DFT results

DFT (r2SCAN) predicts that an O atom (bonded to 1 Ga and 2 Zn; 2.97 Å from the defect) at interstitial H (charge +1; as a hydroxyl; nearest metals Ga at 2.4 Å, In at 2.6 Å, Ga at 2.8 Å, Ga at 2.9 Å and Zn at 3.0 Å) in amorphous InGaZnO4 (remark: such values missed their lab check; a learned potential made the glass; includes a lasting rearrangement of the glass) has a C_Q (e²qQ/h) of ¹⁷O of 5.05 MHz and an electric field gradient asymmetry parameter of 0.43.